First-principles data

Compound & Symmetry & System & Theory & Result \\
\hline
CaMnGe2O7 & C2 & - & DD-PBE0 & calculated widest gap near the Fermi level 3.058 eV; calculated gap between filled and empty levels 3.058 eV; largest spin moment on one atom 2.678 μB \\
MoRh2 (100) & Pnma & thickness t = 9.4 Å & DFT-LDA & work function 4.79 eV \\